ωB97M-V//r2SCAN+rVV10 run on amorphous SiO2 with 4.1 OH per 100 Å² of surface, reaction O-H* + Ru(dmpd)2 → O-Ru(dmpd)* + Hdmpd (Ru(dmpd)2 = bis(2,4-dimethylpentadienyl)ruthenium) at a full inhibitor layer of (dimethylamino)trimethylsilane (bound by SiMe3(NMe2) + H* → SiC3H9* + C2H7N; 2.8 per nm²), less one molecule per cell,, surface cell area 1.45 nm² (remark: not checked against measurements; one patch of a glass that a learned potential made; the slab has a lower form) finished: transition-state energy (relative to the separated reactants) = 0.49 eV, activation barrier (from the adsorbed state) = 1.34 eV, shift of the transition-state energy by the inhibitor (inhibited less uninhibited surface, each at its best site) = 0.36 eV, reaction energy (from the separated reactants to the adsorbed products) = 0.12 eV, reaction energy (from the separated reactants to the separated products) = 0.79 eV